Task: estimate the LAK on r²SCAN geometries result for an O atom (bonded to 1 In and 2 Ga; 2.78 Å from the defect) at an O vacancy holding two H (charge 0; as two H on metals; the missing O was bonded to 2 Ga and 1 Zn; nearest metals Ga at 1.7 Å, Ga at 1.9 Å, Zn at 3.4 Å, In at 3.9 Å and Ga at 4.1 Å) in amorphous InGaZnO4 of low density (5.24 g/cm³) (remark: such values missed their lab check; a learned potential made the glass).
Answer: C_Q(¹⁷O) 5.34 MHz